Computed values

At the r2SCAN meta-GGA level, cleavage on the (311) plane of RuAl (space group Pm-3m) (cut between atomic planes 0.45 Å apart, with Ru outermost on one side and Al on the other) (remark: not checked against measurements; r2SCAN probably overstates the clean faces' magnetism) shows a relaxed cleavage energy (sum over both faces, 1×1 cell) of 5.64 J m⁻², an unrelaxed cleavage energy (total for both faces) of 5.98 J m⁻², an ideal cleavage strength (rigid separation) of 36.3 GPa, a crack opening at the maximum of the traction–separation curve of 0.6 Å and a rigid W_sep per broken bond of 0.50 eV. According to PBEsol on rescaled r2SCAN geometries, cleavage along a (111) plane doped with Re at Ir sites in iridium (Ir) (space group Fm-3m, No. 225) (3.91 Re atoms/nm² (1 per 4 primitive surface cells), charge-neutral supercell, cleaved between atomic layers 2.22 Å apart) (remark: not checked against measurements) has a relaxed work of separation W_sep (both surfaces combined) of 5.57 J m⁻². According to r2SCAN+rVV10 on r2SCAN geometries, decohesion between adjacent (001) planes in titanium dioxide (TiO2) (space group I41/amd, No. 141) (anatase, symmetric O termination, cut across a 1.58 Å interplanar gap) (remark: not checked against measurements) has a relaxed cleavage energy (sum over both faces, 1×1 cell) of 2.71 J m⁻², an unrelaxed cleavage energy (total for both faces) of 3.04 J m⁻² and a maximum traction under rigid separation (estimated at the r2SCAN peak-traction opening) of 26.3 GPa. At the HSE06 on r2SCAN geometries level, decohesion between adjacent (10-10) planes in beryllium oxide (BeO) (space group P63mc, No. 186) (wurtzite, cleaved across the 1.56 Å interlayer spacing, mixed Be/O termination on both faces) (remark: not checked against measurements) shows a relaxed cleavage energy (sum over both faces, 1×1 cell) of 2.64 J m⁻². At the r2SCAN meta-GGA level, decohesion between adjacent (101) planes in zirconium disilicide (ZrSi2) (space group Cmcm, No. 63) (C49-type (c < a < b setting), cleavage splitting one atomic layer between both surfaces, Si termination versus mixed Zr/Si termination) (remark: not checked against measurements; may depend on the slab's thickness) shows a relaxed cleavage energy (sum over both faces, 1×1 cell) of 3.30 J m⁻². At the r2SCAN meta-GGA level, cleavage on the (111) plane of BAs (space group F-43m) (cut between atomic planes 2.07 Å apart, with B outermost on one side and As on the other, reconstructed in a cell of 3.38 × 5.86 Å) (remark: not checked against measurements; may depend on the slab's thickness) shows a work of cleavage into two relaxed surfaces with the energetically most favourable structure found at the r2SCAN level of 3.47 J m⁻². At the r2SCAN meta-GGA level, decohesion between adjacent (111) planes in cadmium selenide (CdSe) (space group F-43m, No. 216) (cleaved between atomic layers 2.65 Å apart, one surface Cd-terminated and the other Se-terminated) (remark: not checked against measurements; may depend on the slab's thickness) shows a relaxed cleavage energy (sum over both faces, 1×1 cell) of 1.932 J m⁻², an unrelaxed cleavage energy (total for both faces) of 2.03 J m⁻² and a rigid W_sep per broken bond of 2.06 eV. According to PBEsol on rescaled r2SCAN geometries, decohesion between adjacent (11-22) planes in aluminum nitride (AlN) (space group P63mc, No. 186) (wurtzite, non-planar (corrugated) fracture plane whose faces interpenetrate by 0.31 Å, Al outermost on one face, N on the other) (remark: not checked against measurements; may depend on the slab's thickness) has a relaxed cleavage energy (sum over both faces, 1×1 cell) of 7.27 J m⁻². At the PBEsol on rescaled r2SCAN geometries level, decohesion between adjacent (10-10) planes in osmium (Os) (space group P63/mmc, No. 194) (fracture between adjacent planes of atoms initially 1.58 Å apart) (remark: not checked against measurements; may be of another magnetic state) shows a relaxed cleavage energy (sum over both faces, 1×1 cell) of 7.73 J m⁻², an unrelaxed cleavage energy (total for both faces) of 8.00 J m⁻² and a maximum traction under rigid separation (estimated at the r2SCAN peak-traction opening) of 57.4 GPa. At the RPBE on rescaled r2SCAN geometries level, decohesion between adjacent (10-10) planes in Ti2AlN (space group P63/mmc, No. 194) (MAX-phase structure, a corrugated cut whose sides interlock by 0.86 Å, with Al outermost on both sides) (remark: not checked against measurements) shows a relaxed cleavage energy (sum over both faces, 1×1 cell) of 3.08 J m⁻². At the HSE06 on r2SCAN geometries level, decohesion between adjacent (110) planes in boron nitride (BN) (space group F-43m, No. 216) (interplanar spacing 1.28 Å at the cut, both faces terminated by B and N, 2.55 × 7.22 Å reconstruction cell) (remark: not checked against measurements) shows a work of cleavage into two relaxed surfaces with the energetically most favourable structure found at the r2SCAN level of 5.95 J m⁻². According to RPBE on rescaled r2SCAN geometries, cleavage along a (111) plane doped with Sn at Cu sites in copper (Cu) (space group Fm-3m, No. 225) (6.03 Sn atoms/nm² (1 per 3 primitive surface cells), charge-neutral supercell, cleaved between atomic layers 2.06 Å apart) (remark: not checked against measurements) has a relaxed work of separation W_sep (both surfaces combined) of 1.151 J m⁻². At the PBEsol on rescaled r2SCAN geometries level, cleavage along a (0001) plane doped with Cr at Ru sites in ruthenium (Ru) (space group P63/mmc, No. 194) (3.95 Cr atoms/nm² (1 per 4 primitive surface cells), charge-neutral supercell, cleaved between atomic layers 2.13 Å apart) (remark: not checked against measurements; may be of another magnetic state) shows a relaxed work of separation W_sep (both surfaces combined) of 6.25 J m⁻².